DFT results

DFT-PBEsol gives the (10-10) surface of HfN (P6_3/mmc) (t_film = 10.8 Å) a γ_surf of 2.45 J m-2.
DFT-PBEsol predicts that the (11-20) surface of Al2GaAs3 (P3m1) (t_film = 4.0 Å) has an EA of 3.79 eV.
DFT-PBEsol predicts that the (11-20) surface of NaAuSe (P6_3/mmc) (t_film = 4.4 Å) has an ionization potential (IP) of 3.62 eV.
PET-OMAD-S (machine-learned potential) gives the (101) surface of theta-Al2Cu (I4/mcm) (t_film = 7.6 Å) a γ_surf of 1.23 J m-2.
DFT-PBEsol predicts that TaP (P-6m2) has a density of electronic states g(E) within roughly 0.4 eV on either side of the Fermi level of 0.180 states/eV per atom, a G_H of 133.2 GPa, an E_Hill of 331.4 GPa, a single-crystal elastic constant C11 of 308.7 GPa, a single-crystal elastic constant C12 of 125.4 GPa and a single-crystal elastic constant C13 of 170.4 GPa.
DFT-PBEsol predicts that the (010) surface of MgCoF4 (Cmmm) (6.6 Å film) has an average nearest-neighbor distance ⟨d_NN⟩ of 1.954 Å, a slab thickness between the outermost nuclei of 6.221 Å and a shortest interatomic distance of 1.911 Å.
DFT-PBE predicts that PbSnSe2 (P4/nmm) has a cell parameter a of 4.335 Å, a cell parameter along the c axis of 12.33 Å, a theoretical density of 6.935 g/cm3, an average nearest-neighbor distance ⟨d_NN⟩ of 3.009 Å and a shortest interatomic distance of 2.953 Å.
SevenNet-0 (machine-learned potential) gives AuCu3-type LaPd3 a ΔE_f of -0.79 eV atom⁻¹.